DFT results

a-InGaZnO₄ at a low density of 5.24 g/cm³, O atom (bonded to 1 In and 2 Zn; to 1 In and 3 Zn without the defect; 3.65 Å from the defect) at interstitial H (charge +1; as a hydroxyl; nearest metals Zn at 2.7 Å, Zn at 2.7 Å, Zn at 2.7 Å, Zn at 3.5 Å and In at 3.8 Å)
functional: DFT (r2SCAN)
remark: such values missed their lab check; a learned potential made the glass
quadrupole coupling C_Q of ¹⁷O: 4.12 MHz
field-gradient asymmetry η: 0.24